A Zn atom (bonded to 4 O; 2.49 Å from the defect) at interstitial H (charge -1; as a hydroxyl; nearest metals Zn at 2.5 Å, Zn at 2.5 Å, Zn at 2.5 Å, Zn at 2.6 Å and Zn at 3.1 Å) in amorphous indium zinc oxide with an atomic In:Zn ratio of 1:5 was studied in r²SCAN (remark: such values missed their lab check; a learned potential made the glass; it may ionize in a larger cell; metals trap two of the electrons, and in HSE06 such forms are almost never as stable as charge +1), where its ⁶⁷Zn NMR quadrupolar coupling parameter C_Q equals -25.5 MHz and its quadrupolar asymmetry parameter ηQ equals 0.30.

Within LAK on r²SCAN geometries, an O atom (bonded to 1 In and 3 Zn at 1.95 to 2.18 Å) in amorphous indium zinc oxide with an atomic In:Zn ratio of 1:2 (defect-free, quenched sample 6) (remark: such values missed their lab check; a learned potential made the glass) is found to have an electric quadrupole coupling constant C_Q of the O-17 nucleus of -1.42 MHz.

hexafluorobutadiene adsorbed on GaN(0001), with OH on three in four of the top Ga atoms and H2O on the rest (coverage 0.95 per nm², intact) was studied in r²SCAN+rVV10 (remark: not checked against measurements; the slab has an unscreened polarization field; the surface is metastable, as it has a lower form; at best metastable, as a reacted form is lower in r2SCAN+rVV10), where its E_slab+ads − E_slab − E_ads,free equals -0.51 eV.

One impact of a neutral 35 eV Ar atom on bare (0001) surface of β-Si3N4 in a reconstructed form (incident along the normal, aimed at a point 0.1 Å from the highest atom, which is N, on a line that passes 0.10 Å from N at the top and 1.47 Å from Si 0.6 Å below the top, slab at 0 K) was studied in r²SCAN molecular dynamics (remark: not checked against measurements; the slab is thin for this impact; one trajectory, not a mean), where its final translational energy E_f of scattered Ar equals 2.07 eV, its kinetic energy of reflected argon normalised to its impact energy (E/E0) equals 5.9 %, its angle of reflection θr of Ar relative to the normal equals 24 deg and its angle between the incident and final velocities of the scattered Ar equals 156 deg.

An O atom (bonded to 1 In and 3 Zn; 3.56 Å from the defect) (the higher in shift of 2 such) at interstitial H (charge -1; as a hydroxyl; nearest metals Zn at 2.3 Å, Zn at 2.6 Å, In at 2.7 Å, In at 2.9 Å and In at 2.9 Å) in a-InGaZnO (In:Ga:Zn = 5:1:6) was studied in r²SCAN (remark: not checked against measurements; a learned potential made the glass; it may ionize in a larger cell; metals trap two of the electrons, and in HSE06 such forms are almost never as stable as charge +1; includes a lasting rearrangement of the glass; without the cell's charged background, about 0.2 eV higher per unit of positive charge; with the core hole its sign may differ), where its initial-state O 1s core-level binding energy shift relative to the O average in the defect-free film equals 0.21 eV and its O 1s BE shift (initial state only, same atom, defective minus pristine) equals 0.00 eV.

Within rev-vdW-DF2, CCHCHCHC on Ru/Si-terminated CsCl-type RuSi(110) precovered with 14.4 Si atoms per square nanometre (0.97 nm² cell) (remark: the surface itself rearranges) is found to have a net charge of the adsorbed species by Bader analysis of -3.35 e, a change in work function due to adsorption of -0.25 eV and an ω_max of the adsorbate (harmonic) of 3071 1/cm.

Within rev-vdW-DF2//r²SCAN+rVV10, the reaction Ga(C2H5)3(g) → Ga(C2H5)2* + C2H5* (dissociative adsorption; Ga(C2H5)2 goes to the As atom and C2H5 to the Ga atom) at the two atoms of one dimer (bare Ga and bare As) on c(4×4)α reconstruction of clean GaAs(001) (the dimer is the middle one of its block, 1.28 nm² cell) (remark: not checked against measurements) is found to have a ΔE_ads before reaction (negative if bound) of -0.70 eV and a reaction energy ΔE, separated reactants → product of -1.37 eV.

The etch step *TaO + *Cl → TaOCl(g) (the Ta is an adatom, and takes Cl from the terrace) on Ta(110) at a terrace loading of 4.9 Cl/nm² (1.23 nm² cell) was studied in RPBE//r²SCAN+rVV10 (remark: not checked against measurements; its electronic state is in doubt), where its ΔEr to the lowest-energy adsorbed product found equals -0.42 eV.

O(i)–W(Hf) in HfZrO4 in No. 7 (polar orthorhombic phase, Hf and Zr in alternate (001) planes, charge -1, spin 1/2, about C1 symmetry, nucleus: Hf with 7 O at 2.07 to 2.26 Å, 3.6 Å from the atom with the most spin) was studied in HSE06, where its Voronoi atomic spin population ρ equals 0.005 electrons and its integrated d spin density inside the atomic PAW sphere equals 0.006 electrons.

the Ta(OH)Cl4···H2O precursor complex on the gas-phase protolysis pathway to Ta(OH)2Cl3 + HCl (singlet) was studied in ωB97M-V//ωB97X-D3(BJ) (remark: not checked against measurements), where its enthalpy relative to the separated reactants at 298 K equals -78.8 kJ/mol.

CCO* → CO* + C* on Rh(100) was studied in RPBE//rev-vdW-DF2 (remark: not checked against measurements), where its energy change of the surface reaction, each species adsorbed on its own equals -0.99 eV.

H(i)–Vac(W) in tungstenite (WS2) in No. 194 (2H polytype, at the measured lattice, charge 0, Cs symmetry, local vibrational mode: the 2nd highest of 3, a bend or wag of H across its bond to S) was studied in r²SCAN, where its harmonic frequency shift on replacing the defect's hydrogen with deuterium equals -197.3 1/cm, its harmonic H/D frequency ratio with the defect's H replaced by D equals 1.384 and its Δω_harm (³²S → ³⁴S, one S at 1.35 Å from the defect H atom) equals -0.7 1/cm.

Within r²SCAN with HSE06 band edges, Cl(i) in Al8SbAs7 in No. 216 (an ordered alloy, in the growth that favours it most, with chemical potentials relative to the elements of -2.19 eV for Cl) (remark: a lower state may be missing; not checked against measurements) is found to have a formation energy (charge +1, Fermi level at VBM) of 2.63 eV, a formation energy (charge 0, Fermi level at VBM) of 3.80 eV, a formation energy (charge -1, Fermi level at VBM) of 4.03 eV and a formation energy with the Fermi level at midgap of 3.21 eV.

a vacuum-separated HfO2 (-101) slab containing 8 cation layers and constructed from the monoclinic structure (space group P21/c) (with 4 H2O taken up on each face per 35 Å² cell) was studied in r²SCAN+rVV10 (remark: not checked against measurements), where its average bond length d_avg between surface OH and its 3 coordinating cations equals 2.27 Å, its average Bader charge of surface OH bonded to 3 cations equals -0.69 e and its mean Bader charge of surface μ_1-H2O equals -0.01 e.

A C atom (in C9H24HfN3; bonded to 3 H and N; one of 3 alike) of the adsorbed product of the step O-H* + Hf(NEtMe)4 → O-Hf(NEtMe)3* + HNEtMe on hydroxylated monoclinic ZrO2(-111) slab carrying 2.3 terminal OH groups, 2.3 bridging OH groups and 2.3 H2O molecules per square nanometer of surface (coverage 0.75 per nm²) was studied in r²SCAN ΔSCF on r²SCAN+rVV10 geometries (remark: not checked against measurements; the product may have lower forms), where its core-level shift of C 1s, referenced to C bonded to 3 H and N in isolated Hf(NEtMe)4, mean of 4 such atoms equals -0.71 eV, its ground-state (initial-state) contribution to the C 1s binding-energy shift relative to C bonded to 3 H and N in gaseous Hf(NEtMe)4, averaged over 4 such atoms equals 0.05 eV and its final-state (screening) contribution to the C 1s core-level shift relative to C bonded to 3 H and N in gaseous Hf(NEtMe)4, a mean over 4 such atoms equals -0.76 eV.

the gas-phase abstraction Co(EtCp)2 + H → Co(cyclo[C(CHCH3)CHCHCHCH])(EtCp) + H2 was studied in ωB97X-D3(BJ), where its entropy change of the reaction at 298 K and 1 bar equals 32.0 J/(mol K) and its ΔZPE_rxn equals -7.3 kJ/mol.